First-principles data

According to r2SCAN+rVV10, the reaction Ir(MeCp)(chd) → Ir(chd)* + MeCp* (Ir(MeCp)(chd) = (1,3-cyclohexadiene)(methylcyclopentadienyl)iridium) on clean Ru(0001) (supercell area of 1.01 nm²) (remark: crowded by its periodic images) has a q_Bader of the reacting Ru atom at the transition state of 0.03 e and a q_Bader of the reacting Ir atom at the transition state of 0.15 e.